DFT results

We ran r²SCAN+D3(BJ)-ATM on 2H-TaS₂ and found that its theoretical band gap is 0.00 eV.
When Cd2HgSeTe2 (space group P3m1) is calculated with revTPSS (remark: doubtful: the gap is so narrow that the bands may be crossed or inverted), the theoretical smallest direct gap is 0.071 eV.
We ran r²SCAN on RhCu₇ (space group Fm-3m, cubic) and found that its ΔE_f is 0.00 eV/atom.
We ran HSE06+D3(BJ) on MoSbBi (space group I4/mmm, tetragonal) and found that its near-Fermi-level density of states (DOS, window half-width ≈ 0.2 eV) is 0.389 states/eV per atom.
We ran r²SCAN on BaIn₂O₄ (space group P6₃22, hexagonal) and found that its highest phonon frequency at q = 0 for the cell used in the calculation is 829.2 1/cm.
We ran HSE on LiYRhSb (space group F-43m, cubic) and found that its theoretical band gap is 1.01 eV.
We ran r²SCAN on ordered PbS₀.₄Se₀.₆ (space group R-3m, rhombohedral) (remark: doubtful) and found that its hole conductivity effective mass (directional harmonic mean) is 0.143 m_e.
When YTaAs (space group I4/mmm, tetragonal) (biaxially strained by +0.75% in the (001) plane) is calculated with PET-OMAD-S (machine-learned potential) (remark: without LO-TO splitting), the highest phonon wavenumber at q = 0 (without LO–TO splitting) is 210 1/cm.
We ran r²SCAN+rVV10 on MgHfIrZn (space group F-43m, cubic) and found that its ΔE_f is -0.56 eV/atom.
We ran GGA-PBEsol on ordered ZnGa₁.₅Al₀.₅O₄ (space group R-3m, rhombohedral) (biaxially strained by -1.5% in the (0001) plane) and found that its min. optical phonon freq. at Γ (imag. as negative) is 122.3 1/cm, its mean high-frequency relative permittivity is 4.004, its isotropically averaged refractive index n(λ → ∞) is 2.001 and its optical anisotropy Δn (n_e − n_o) is -0.004.
We ran GGA-PBEsol on Ta₂VSi₂Ge (space group Cmmm, orthorhombic) and found that its ΔE_f is -0.24 eV/atom.
We ran WC on B₄P₃Sb (space group Amm2, orthorhombic) (uniaxial strain ∥ [100]: +0.75%) and found that its theoretical band gap is 0.47 eV.